DFT results

disordered RuO2 layer on Ru(0001), with 3.8 OH per nm² (a model of ruthenium's native oxide) versus amorphous SiO2 with 4.1 OH per nm², initial uptake of tricarbonyl(trimethylenemethane)ruthenium after the inhibitor (dimethylamino)trimethylsilane (100 Pa; a layer with a one-molecule gap in each cell wherever it stays), precursor at 10 Pa by transition-state theory on r2SCAN+rVV10 (no better than guessing on published processes) (remark: this method missed its lab check on sticking probabilities; first steps on ideal surfaces, not a film's selectivity; one patch of a glass that a learned potential made; the reference surface relaxed to a lower form; the slab has a lower form; this approach missed its lab check on selectivity; uptake on SiO2 is rough; uptake on oxidised Ru is rough) => decades of uptake selectivity, oxidised Ru over SiO2, at 150 °C 8.1